Computed values

Calculations on Fr₃H₂Cl (P-3m1) with HSE06 hybrid DFT yield a calculated smallest direct band-gap energy E_g,dir of 3.44 eV, a bandgap calculated with spin–orbit coupling (SOC) of 3.27 eV and a calculated smallest direct gap including spin–orbit coupling (SOC) of 3.40 eV.
With HSE06 hybrid DFT, we obtain for K₃La₃CeS₈ (R-3m) a calculated smallest direct band-gap energy E_g,dir of 2.74 eV and a bandgap calculated with spin–orbit coupling (SOC) of 2.60 eV.